DFT results

formula & space group & method & bulk modulus [GPa] \\
\hline
Cs$_2$PdIClBr$_2$ & No. 6 & DFT-r2SCAN & 9 \\